Calculated properties

At the revTPSS level, CsCl-type MgRh (Pm-3m) shows a heat of formation of -0.36 eV atom⁻¹.

According to PBE, rhombohedral MnCdSn₂O₆ (R3, no. 146) has a heat of formation of -1.47 eV atom⁻¹.

According to PBE+D4, tetragonal CaSe₂ (I4/mmm, no. 139) has a heat of formation of -1.11 eV atom⁻¹.

According to PBE+D3(BJ), beta-InSe (P6₃/mmc, no. 194) has a heat of formation of -0.48 eV atom⁻¹. In the lab, InSe (phase not stated) shows a formation enthalpy of -120 kJ/mol.

At the PBE level, hexagonal LiCo₂Tl (P6₃/mmc, no. 194) (remark: doubtful: it includes the strain energy of another functional's geometry) shows a heat of formation of 0.42 eV atom⁻¹.

At the SevenNet-l3i5+D3(BJ) (machine-learned potential) level, monoclinic InAlSe₃ (Cm, no. 8) shows a heat of formation of -0.63 eV atom⁻¹.

At the r2SCAN level, trigonal Hf₂MoWFe₈ (P3m1, no. 156) (remark: doubtful: it includes the strain energy of another functional's geometry) shows a heat of formation of 0.09 eV atom⁻¹.

At the PBEsol level, hexagonal MnCa₄S₅ (P6̄m2, no. 187) (remark: doubtful: it includes the strain energy of another functional's geometry) shows a heat of formation of -1.67 eV atom⁻¹.

According to r2SCAN, tetragonal BaSrZr₂O₆ (P4/mmm, no. 123) has a heat of formation of -3.62 eV atom⁻¹.

According to TPSS, HfZrNiP (Pm) (remark: doubtful: it includes the strain energy of another functional's geometry) has a heat of formation of -1.02 eV atom⁻¹.

At the PBE level, tetragonal MnP₄ (I4/mmm, no. 139) (relaxed from Immm) (remark: not the ground state; doubtful: it includes the strain energy of another functional's geometry) shows a heat of formation of 0.19 eV atom⁻¹.

According to LDA, Pb3HfTi2O9 (Cmmm) has a heat of formation of -2.79 eV atom⁻¹.